Calculated properties

ordered Hf₀.₅Zr₀.₅O₂ (space group Pc, monoclinic), interstitial hydrogen paired with fluorine on the oxygen site (Hᵢ–F_O), polar orthorhombic phase, alternating Hf/Zr (001) layers, charge state -1, S = 1/2, O site coordinated by 1 Hf and 2 Zr (average distance 2.11 Å), approximately C1 symmetry by DD-PBE0 on HSE06 geometries (remark: this charge is never the stable one) → spin population summed over all F atoms 0.04 electrons, spin population summed over all H atoms 0.07 electrons, spin population summed over all Hf atoms 0.04 electrons, spin population summed over all O atoms 0.22 electrons, spin population summed over all Zr atoms 0.63 electrons